{"compound": "Ag2BeSiTe4", "space_group": "I-4", "method": "HSE06", "calculated bandgap [eV]": 1.78}
{"compound": "perovskite potassium magnesium trifluoride", "method": "HSE06", "E_form [eV/atom]": -3.42}
{"compound": "Sc₃As₂S", "space_group": "Immm, orthorhombic", "system": "species: O2", "method": "r2SCAN", "−ΔE_rxn for O₂ uptake [eV per molecule]": 10.40, "relative mass taken up as O₂ in the first step [%]": 1.5}
{"compound": "HgCd₂Te₃", "space_group": "Cc, monoclinic", "method": "r2SCAN", "bulk elastic modulus [GPa]": 40}
{"compound": "Zn₂SeS", "space_group": "P4̄m2, tetragonal", "method": "r2SCAN", "ρ_calc [g/cm³]": 4.76, "E_hull (compound itself excluded from the hull) [meV/atom]": 10, "crystal binding energy relative to isolated atoms [eV/atom]": 3.01}
{"compound": "CuZn₂(BC₄N₄)₃(CN)₄", "space_group": "Cm, monoclinic", "method": "HSE06", "calculated smallest direct gap [eV]": 4.24}
{"compound": "Mg₄Rh₇As₆", "space_group": "Im3̄m, cubic", "system": "(110) face", "method": "r2SCAN", "surface energy γ [J m-2]": 1.28}
{"compound": "gudmundite (FeSbS)", "system": "cobalt-for-iron substitution (Co_Fe)", "method": "derived from HSE06, and from the study of a defect (r²SCAN, against HSE06's band edges)", "ionised-donor formation energy ΔE_f at the CB minimum [eV]": 0.49}
{"compound": "Sr₂Cd₆Sn₃", "space_group": "P6̄2m, hexagonal", "method": "PBEsol", "atomic volume [A^3/atom]": 26.4}
{"compound": "CaAl4", "space_group": "I4/mmm", "method": "PBEsol", "E_form [eV/atom]": -0.17}
{"compound": "MgIn₂S₄ (magnesium thioindate)", "space_group": "C2/m, monoclinic", "method": "r²SCAN+rVV10", "net magnetic moment μ [μB/atom]": 0.00}
{"compound": "FeMo₁₇N₃₆", "space_group": "Cm, monoclinic", "system": "(101̄) face", "method": "r2SCAN", "surface energy γ [J m-2]": 2.22}